First-principles data

europium(II,III) sulfide (Eu3S4) [I-43d, no. 220]
functional: r2SCANh
formation energy from the elements: -2.15 eV per atom

AgBiP2S6 [P-1, no. 2]
functional: vdW-DF2
formation energy from the elements: -0.29 eV per atom